{"compound": "LaScN2", "space_group": "P3m1, No. 156", "system": "keeping the YScN2 lattice", "method": "HSE06", "calculated minimum vertical band gap [eV]": 0.445}